compound & system & theory & remark & result \\
\hline
thermal ALD of NiSi on Ni/Si-terminated NiSi(010) (axes b < a < c) from NiCp2, then SiH3Cl & doses: 10 Pa for 2 s then 100 Pa for 10 s, with 5 s purges & a mean-field microkinetic model on optB88-vdW//rev-vdW-DF2 (worse than guessing on published processes) & this model missed its lab check; growth from the precursor alone may be false; the model has no sink for the precursor's carbon, so any that stays limits growth; some by-products' volatility is assumed; no growth of NiSi; that may be false, as this functional puts deposition too far uphill & net Ni deposition per ALD cycle at 100 °C 0.10 atoms/nm²; net Si deposition per ALD cycle at 100 °C 0.20 atoms/nm² \\
thermal ALD of NiSi2 on Si-terminated NiSi2(111) from NiCp2, then Si2H6 & doses: 10 Pa for 2 s then 100 Pa for 10 s, with 5 s purges & a mean-field microkinetic model on optB88-vdW//rev-vdW-DF2 (worse than guessing on published processes) & this model missed its lab check; growth from the precursor alone may be false; the model has no sink for the precursor's carbon, so any that stays limits growth; self-limited growth, with solid SiC favoured & net Ni deposition per ALD cycle at 400 °C 3.5 atoms/nm²; net Si deposition per ALD cycle at 400 °C 7.0 atoms/nm² \\
Ni(Me-amd)2/Al(CH3)3 thermal ALD process for NiAl on Al/Ni-terminated NiAl(110) & doses: 10 Pa for 2 s then 100 Pa for 10 s, with 5 s purges, Me-amd: N,N'-dimethylacetamidinate & a mean-field microkinetic model on optB88-vdW//rev-vdW-DF2 (worse than guessing on published processes) & this model missed its lab check; growth from the precursor alone may be false; the precursor already loosens a ligand as it lands; the model has no sink for the precursor's carbon, so any that stays limits growth; self-limited growth, off the film's composition, with solid C favoured; not yet steady & net Ni deposition per ALD cycle at 100 °C 2.3 atoms/nm² \\
thermal ALD of Ni on Ni(111) from Ni(CH2CHCH2)Cp, then O2, then NH3 & doses: 10 Pa for 2 s then 100 Pa for 10 s then 100 Pa for 10 s, with 5 s purges & a mean-field microkinetic model on r2SCAN+rVV10//rev-vdW-DF2 (worse than guessing on published processes) & this model missed its lab check; the model has no sink for the precursor's carbon, so any that stays limits growth; saturation is unsure, as dense layers rebuild the surface; no growth of Ni, with solid C favoured; that may be false, as this functional puts deposition too far uphill & net Ni deposition per ALD cycle at 100 °C 0.00 atoms/nm² \\